Computed values

formula  symmetry  theory  calculated excess of the optical onset over the energy gap [eV]  direct absorption onset at α = 10 μm⁻¹ [eV]  α_direct at λ = 589 nm [per μm]  maximum theoretical PV efficiency for a 0.5-micrometer-thick absorber (direct absorption only) [%]
Ba2PN3  Cmce, no. 64  r2SCAN shifted to the HSE06 gap  0.09  3.68  0.00  10.3
Cs3Ge2Br9  P3m1, no. 156  r2SCAN+rVV10 shifted to the HSE06 gap  0.32  1.51  5.7  22.6